compound; space group; system; theory; remark; result
amorphous In-Ga-Zn-O (In:Ga:Zn = 2:2:1); -; O atom (bonded to 1 In, 1 Ga and 1 Zn at 1.80 to 2.13 Å), defect-free, quenched sample 6; r2SCAN with semicore states; "such values missed their lab check; a learned potential made the glass"; ¹⁷O NMR quadrupolar coupling parameter C_Q 5.06 MHz
a-Ta2O5 with a surface OH coverage of 4.7 per nm²; -; reaction Ru(PhEt)(Et-chd) → RuC8H12* + C8H10* (Ru(PhEt)(Et-chd) = (1-ethyl-1,4-cyclohexadiene)(ethylbenzene)ruthenium), 1.27 nm² cell; rev-vdW-DF2//r2SCAN+rVV10; "r2SCAN+rVV10 missed its lab check on barriers; a lower path may exist; crowded by its periodic images; one patch of a glass that a learned potential made; the saddle may be that of another motion; the slab has a lower form"; "activation barrier from the adsorbed state 1.71 eV; TS energy relative to separated reactants 0.46 eV"
gas-phase dissociative electron attachment e⁻ + SiMe3Br → SiMe2Br + CH3⁻; -; -; B2GP-PLYP-D3(BJ)//ωB97X-D3(BJ); not checked against measurements; thermochemical threshold at 0 K 3.88 eV
monoclinic hafnium dioxide; P21/c, monoclinic; C–N defect pair (C_O–N_O), in its lowest form at each charge; DD-r2SCAN; "its two charges lie on unlike sites or axes; not checked against measurements"; "E(+1/+2) - E_VBM 3.73 eV; pressure coefficient of the (+2/+1) charge transition level with respect to the valence band edge 1 meV/GPa; d(EC − ET)/dp, +2/+1 level 7 meV/GPa"
adlayer of atomic H on Al/Cu-terminated θ-CuAl2(101); -; 1.41 nm² cell; rev-vdW-DF2; "not checked against measurements; the surface itself rearranges"; "E_f per adsorbate at 14.9 nm⁻² (average, referenced to H2(g)) -0.10 eV; E_f per adsorbate at 17.1 nm⁻² (average, referenced to H2(g)) -0.05 eV; E_f per adsorbate at 23.4 nm⁻² (average, referenced to H2(g)) 0.02 eV"
amorphous In-Ga-Zn-O (In:Ga:Zn = 1:3:2); -; "Ga atom (bonded to 4 O; 3.77 Å from the defect) at an O vacancy holding one H (charge +1; as H on metal; the missing O was bonded to 1 In and 2 Ga; nearest metals Ga at 1.9 Å, Ga at 1.9 Å, In at 2.7 Å, Zn at 3.4 Å and In at 3.5 Å)"; HSE06 on r2SCAN geometries; "such values missed their lab check; a learned potential made the glass"; nuclear quadrupole coupling constant C_Q of ⁷¹Ga 14.7 MHz
Al2O3 on GaN(0001); -; "Al atom (bonded to 4 O at 1.69 to 1.84 Å; 2.3 Å from the defect's centre; 1.8 Å into the amorphous Al2O3 from the interface at the Ga face (0001) of GaN) at an O vacancy (charge +2; 0.8 Å into the amorphous Al2O3 from the interface at the Ga face (0001) of GaN) in a stack"; r2SCAN ΔSCF on HSE06 geometries; "atoms' shifts narrowly missed their lab check; one small model of the interface; the glass has partly ordered; includes a wider rearrangement of the stack; the frozen core made Al's shifts 12% off in test molecules"; Al 2p core-electron binding energy shift (ΔCEBE), zeroed at the interior average of the amorphous Al2O3 film without the defect 0.28 eV
PbTaSe2; P-6m2, hexagonal; r2SCAN structure; LAK + Boltzmann transport with a constant mean free path; "the same calculation in r2SCAN missed its lab check; the lattice has imaginary phonons at 295 K in one or more functionals; so anisotropic that a polycrystal's value can lie far from the mean"; "apparent carrier conc. n_Hall at 295 K (from magnitude of avg. RH) 1.41 ×10²² cm⁻³; ratio of Hall mobility to mean free path (in nm) at 295 K 2.28 cm² V⁻¹ s⁻¹"
additional copper atom in the amorphous In2O3 matrix; -; charge +1, Fermi level at mid-gap, mean over cells' lowest sites; r2SCAN+rVV10 on r2SCAN geometries; "not checked against measurements; a learned potential made the glass; charge or spin leaves the guest in some cells"; "E_sol (ref. bulk Cu) -1.01 eV; solution energy referenced to the isolated Cu atom -5.14 eV"
Rh; Fm-3m; B step (close-packed, with a triangular microfacet) on the (111) surface, unreconstructed, one layer high, from the vicinal (775) surface with terraces 14.6 Å wide; LDA on rescaled PBEsol geometries; the same calculation in r2SCAN+rVV10 missed its lab check; "formation energy per step-edge period 553 meV; step formation energy β per unit length 208.2 meV/Å"
silicon(IV) oxide; P3121, trigonal; α-quartz structure, in biaxial tension in (0001), equal strains in the plane, free along its normal; r2SCAN; "not checked against measurements; in r2SCAN an instability sets in before the peak; the crystal gives way abruptly"; "theoretical strength σth under biaxial loading (first maximum of true stress vs. strain) 55.9 GPa; in-plane equibiaxial strain ΔL/L0 at the stress peak 39 %"
the aqueous cleavage of the Ge-Si bond of GeH2(SiH3)-SiH3 (a cluster model of SiGe) by HF with HCl; -; 3 further explicit waters, etchant at 1 mol/L, its parts already together, direct path with no adduct; ωB97M-V/SMD//B3LYP-D4; this method missed its lab check; "reactant complex (RC) electronic energy relative to infinitely separated reactants -22.0 kJ/mol; electronic energy of the transition state relative to the separated reactants (Ge-F forms, Ge-Si breaks and 3 H transfers) 133.0 kJ/mol; electronic energy ΔE of the product complex referenced to the free reactants -37.0 kJ/mol"